DFT results

Crystal  Symmetry  System  Method  Remark  Surface energy γ [J m-2]  experimental value
InPb4Te5  I4/mmm  (100) slab, 4.5 Å thick film  PET-MAD-S 1.6 (machine-learned potential)  -  0.22  -
Al  -  (110) slab, 9.9 Å thick film  PBE+D3(BJ)  -  1.43  Al (Fm-3m): mean surface energy = 0.98 J/m² (crystal-vapor)
CaPtGa  Pnma  (010) slab, 4.4 Å thick film  PET-OMat-S (machine-learned potential)  -  0.75  -
WMo3  Cmmm  (010) surface, 11.1 Å film  EAM (force field)  -  2.27  -
HfNb2VC4  R3m  (11-20) slab, 6.3 Å thick film  PET-MAD-S 1.6 (machine-learned potential)  -  3.38  -
AlCu  P-6m2  (11-20) surface, 4.1 Å film  PET-OMat-S (machine-learned potential)  -  1.28  -
Fe4B3  C2/c  (001) slab, 11.2 Å thick film  DFT-r2SCAN  doubtful: it includes the strain energy of another functional's geometry  3.34  -
CuPt-ordered AlGaAs2  -  (11-20) slab, 6.1 Å thick film  PET-OMat-S (machine-learned potential)  -  0.67  -
Sc3Al2N5  Immm  (001) surface, 7.6 Å film  DFT-PBEsol  -  2.89  -
zinc-blende HgSe  F-43m  (110) surface, 17.4 Å film  Stillinger-Weber (force field)  -  0.53  -
W  Im-3m  (110) surface, 4.5 Å film  DFT-r2SCAN  doubtful: it includes the strain energy of another functional's geometry  3.32  W (Im-3m): mean surface energy = 2.9 J/m² (crystal-vapor)
TiNbGe4  F222  (110) slab, 4.3 Å thick film  DFT-PBEsol  -  1.51  -
Cu  -  (110) slab, 6.3 Å thick film  EAM (force field)  -  1.48  Cu (Fm-3m): mean surface energy = 1.65 J/m²
cotunnite-type SrH2  Pnma  (001) surface, 18.0 Å film  RPBE  doubtful: it includes the strain energy of another functional's geometry  0.43  -
CdHgZn2S4  P3m1  (11-20) slab, 4.0 Å thick film  PET-OMat-S (machine-learned potential)  -  0.20  -
B1 InP  -  (001) slab, 8.2 Å thick film  DFT-PBEsol  -  0.52  InP (F-43m): surface energy = 0.86 J/m² ((110) face, fracture surface energy)
Ta2AsP  Imm2  (010) slab, 10.1 Å thick film  DFT (LDA)  -  2.99  -
WMo  Cmmm  (010) slab, 11.2 Å thick film  EAM (force field)  -  2.38  -
TaNbN2  P-6m2  (11-20) slab, 7.4 Å thick film  PET-OMat-S (machine-learned potential)  -  2.21  -
CuAlTe2  R-3m  (11-20) slab, 8.0 Å thick film  DFT-PBE  -  0.02  -
InBi  P4/nmm  (100) slab, 5.0 Å thick film  PW91  doubtful: it includes the strain energy of another functional's geometry  0.27  -
alpha-Zr  P63/mmc  (10-10) surface, 13.8 Å film  DFT-PBE  doubtful: it includes the strain energy of another functional's geometry  1.65  Zr (α (hcp), P63/mmc): mean surface energy = 1.9 J/m²
InGaTe2  R-3m  (11-20) slab, 8.5 Å thick film  DFT-PBEsol  -  0.30  -
NaInS2  R-3m  (11-20) slab, 7.6 Å thick film  DFT-PBEsol  -  0.48  -